Q: What does HISS give for B8Lu3Sc in P6/mmm, hexagonal?
A: The elastic Debye temperature θ_D is 724.4 K.

Q: What does PBEsol give for GeSc3Se2 in Immm, orthorhombic?
A: The elastic Debye temperature θ_D is 402.3 K.